First-principles data

A pair made of a vacancy on the B sublattice and B-site Mg in cubic boron nitride (charge -1, spin 1/2, about C1 symmetry, nucleus: B with 4 N at 1.50 to 1.58 Å, 1.53 Å from the atom with the most spin) was studied in PBEsol on HSE06 geometries (remark: the ground state is unsure), where its isotropic ¹¹B hyperfine coupling constant equals -10.1 MHz, its axial part b of the boron-11 hyperfine tensor (where A∥ = a + 2b) equals 1.78 MHz, its ¹¹B quadrupolar coupling constant C_Q equals -0.64 MHz and its atomic spin population (Voronoi partitioning) equals -0.001 electrons.